Simulation summary

Within r²SCAN + spin-orbit coupling, Rh₃SBr₇ in P3m1 is found to have a r2SCAN+SOC band gap of 1.16 eV. Within r²SCAN+U, MoCr₂F₈ in C2/m is found to have a magnetic moment at the Cr site of 2.76 μ_B and a magnetic moment at the Mo site of -1.73 μ_B. Within r²SCAN+rVV10, InTl₂Rb₃Cl₆ in C2/m is found to have an electron mass 19° off the [10−1] direction of 0.64 m_0 and a me* perpendicular to that axis of 0.46 m_0. Within r²SCAN, AuSrAs in P6₃/mmc is found to have a number of electrons in occupied 5d states per Au atom of 9.7, a mean energy of the filled gold 5d states measured from the Fermi level of -5.37 eV, a number of electrons in occupied 4s states per As atom of 1.8, a mean energy of the filled arsenic 4s states measured from the Fermi level of -11.59 eV, a number of electrons in occupied 4p states per As atom of 4.4 and a mean energy of the filled arsenic 4p states measured from the Fermi level of -3.37 eV.